Computed values

Task: estimate the r²SCAN+rVV10 with HSE06 band edges result for P4/nmm AgLaOS(001) on P42/mnm GeO2(100).
Answer: valence offset (film less substrate) 3.71 eV and conduction offset (film less substrate) 2.36 eV

Task: estimate the r²SCAN+rVV10 result for 1L-InSe/1L-MoSi$_2$N$_4$.
Answer: binding energy 15.45 meV/Å², spacing 3.382 Å and interface dipole 0.119 eV

Task: estimate the r²SCAN with hybrid band edges result for the interface between La$_{0.7}$Sc$_{0.3}$O$_{1.5}$ and 4H-SiC (remark: a learned potential made the glass; this method failed a lab check: barrier for electrons).
Answer: electron barrier 0.211 eV

Task: estimate the r²SCAN+rVV10 result for La(111) deposited on calcite-type MgCO$_3$(10$\bar{1}$4).
Answer: spacing 2.53 Å